According to DFT (PBEsol), GaNiZr (space group P-62m) has a bulk modulus B0 of 157 GPa.
According to HSEsol, HfIn8Sc7Se16 (space group C2/m) has a calculated band gap Eg of 0.0 eV.
At the G₀W₀@r2SCAN (with r2SCAN's spin-orbit coupling added) level, As2SrZn2 (space group P-3m1) shows a calculated minimum direct band gap (G0W0+SOC) of 1.16 eV and a smallest vertical gap minus band gap by single-shot GW including spin-orbit effects of 0.00 eV.
According to DFT (r2SCAN), the (120) surface plane of orthorhombic magnesium metasilicate perovskite has an ionization potential of 7.4 eV.
According to DFT (r2SCAN), NiAs-type titanium arsenide has a rigidity modulus of 73 GPa and a Young's modulus (Y) of 183 GPa.
According to r2SCAN+rVV10, the (013) surface of Y6GaS4 (space group Cmcm) has an electron work function of 3.6 eV.
At the HSE06+TS (on r2SCAN+rVV10's structures) level, IrNb9Se20 (space group P-1) (scheme: MBD-FI, parts: layers) shows a HSE06 exfoliation energy E_exf with TS dispersion correction of 32.2 meV/Å^2.
According to DFT (r2SCAN), a neutral missing O atom (v_O) in barium iron niobate (space group Fm-3m) (μ_O at the O-rich limit) has a formation enthalpy of 4.2 eV.